GLLB-SC gives InGa3N4 (space group Pc) a harmonic mean of the directional hole effective masses of 0.434 m₀.
r2SCAN meta-GGA gives CuO$_2$Tl (space group No. 194) (remark: doubtful) a N(E) within ~0.2 eV of E$_F$ of 0.275 states/eV per atom.
GFN1-xTB (tight binding) gives ordered In$_{0.5}$Ga$_{0.5}$N (space group No. 166) (at a pressure of 4 GPa) a volume per atom of 12.2 Å³/atom.
MACE-MPA-0 (machine-learned potential) gives Co$_3$Fe$_4$Pt (space group No. 123) a softest optical mode frequency at q = 0 (negative if unstable) of 74.87 1/cm.